First-principles data

According to r2SCAN, a Bi-for-Si substitution (9-fold site) in Ta₅Si₃ [Fmmm, orthorhombic] (1 in 12) has a density of states within about 0.4 eV of the Fermi level of 0.386 states/eV per atom.
According to PBEsol, a Re-for-Si substitution in Co₂HfSi₂ [I4/mmm, tetragonal] (1 in 10) has a density of states within about 0.4 eV of the Fermi level of 0.633 states/eV per atom.
At the r2SCAN+SOC level, a neutral Pt-on-Ga antisite defect (5-fold site) in La₂Pt₄ZnGa₃ [P-4m2, tetragonal] (30-atom cell) shows a density of states within about 0.4 eV of the Fermi level of 0.563 states/eV per atom.
According to HSE06, a Re-for-Al substitution (site 3 of 3) in WAl₅ [P6₃22, hexagonal] (1 in 30) has a density of states within about 0.4 eV of the Fermi level of 0.199 states/eV per atom.
According to PBEsol, a Rh-for-Cu substitution in L12 AuCu₃ (16.7% Rh) has a density of states within about 0.4 eV of the Fermi level of 0.465 states/eV per atom.
At the LDA level, CoCu [P3m1, trigonal] shows a density of states within about 0.4 eV of the Fermi level of 0.917 states/eV per atom, a spin polarisation near the Fermi level of -42.84 % and a largest spin moment on one atom of 1.479 μB.
According to r2SCAN-L, a W-for-Mo substitution (next to 4 Mo and 12 Ru) in Ti₃Mo₃Ru₇ [R3m, rhombohedral] (1 in 12) has a density of states within about 0.4 eV of the Fermi level of 1.189 states/eV per atom.
At the SOGGA level, Sr₂Pd₆BSi [R-3m, rhombohedral] shows a density of states within about 0.4 eV of the Fermi level of 0.382 states/eV per atom.